{"formula": "Na2MgSnS4", "sg": "P2/m", "xc": "r2SCAN+rVV10", "bulk modulus [GPa]": 54}
{"formula": "Li5Al3B2Te10", "sg": "I-42d", "xc": "B3LYP", "net magnetic moment [μB/atom]": 0.00}
{"formula": "AcHgIn", "sg": "P6_3mc", "xc": "r2SCAN+rVV10", "formation energy [eV/atom]": -0.66}
{"formula": "AuSi2P3", "sg": "Cc", "xc": "r2SCAN+rVV10", "formation energy [eV/atom]": -0.17}
{"formula": "RbIr2B2", "sg": "I4/mmm", "xc": "r2SCAN meta-GGA", "contrast of the reflectance between polarisations at 633 nm [points]": 11, "mean ε2 of the transitions between bands from 800 to 2500 nm": 1.4, "mean absorption of a small sphere in water from 700 to 1350 nm [μm² per μm³]": 8.8, "mean absorption of a small sphere in water from 400 to 700 nm [μm² per μm³]": 12.9}
{"formula": "NaLaSn2(P2S6)2", "sg": "P1", "case": "gap: HSE06, wavelength: 1550, thickness: 500", "xc": "r2SCAN with independent particles and HSE06's gap, at long wavelengths", "long-wave refractive index by independent particles": 2.54, "long-wave birefringence by independent particles": 0.085}
{"formula": "PtGeIr2S4", "sg": "Cc", "xc": "r2SCAN meta-GGA", "formation energy [eV/atom]": -0.48}
{"formula": "KInBi3P", "sg": "Pnma", "case": "temperature: 300", "xc": "Boltzmann equation in PET-MAD, on a structure that the potential relaxed and DFT didn't", "mean lattice thermal conductivity at 300 K by the Boltzmann equation in a learned potential [W/(m K)]": 1.09, "lattice thermal conductivity in its best direction at 300 K by the Boltzmann equation in a learned potential [W/(m K)]": 2.12, "lattice thermal conductivity in its worst direction at 300 K by the Boltzmann equation in a learned potential [W/(m K)]": 0.55, "ratio of the best direction's lattice thermal conductivity to the worst's at 300 K by the Boltzmann equation in a learned potential": 3.84, "mean lattice thermal conductivity with one isotope of each element at 300 K by the Boltzmann equation in a learned potential [W/(m K)]": 1.10, "mean width of the phonons, as a share of their frequency, at 300 K by the Boltzmann equation in a learned potential [%]": 1.81}
{"formula": "Na2InAlSn4 (101)", "sg": "P2_1", "xc": "r2SCAN+rVV10", "surface energy [J/m2]": 0.62}
{"formula": "boron monoarsenide", "sg": "P6_3mc", "case": "temperature: 300", "xc": "Boltzmann equation in the hybrid HSE06", "mean lattice thermal conductivity in HSE06 at 300 K [W/(m K)]": 1032.60, "lattice thermal conductivity in its worst direction at 300 K by the Boltzmann equation in HSE06 [W/(m K)]": 694.85, "ratio of the best direction's lattice thermal conductivity to the worst's at 300 K by the Boltzmann equation in HSE06": 1.73, "mean width of the phonons, as a share of their frequency, at 300 K by the Boltzmann equation in HSE06 [%]": 0.02, "share of the lattice thermal conductivity that is tunnelling between modes at 300 K by the Boltzmann equation in HSE06 [%]": 0.01, "expt.": "BAs (zincblende, F-43m): thermal conductivity = 1300 W/(m K) (single crystal, 298 K, nearly defect-free)"}
{"formula": "CeCmO4", "sg": "P4/nmm", "xc": "r2SCAN meta-GGA", "free path beyond which half of the heat is carried at 300 K by the Boltzmann equation in r2SCAN [nm]": 12.0, "share of the heat-carrying phonons' scattering that is by four-phonon collisions at 300 K by the Boltzmann equation in r2SCAN [%]": 3.1}
{"formula": "Zn3GaAl4", "sg": "P3m1", "xc": "r2SCAN meta-GGA", "formation energy [eV/atom]": 0.04}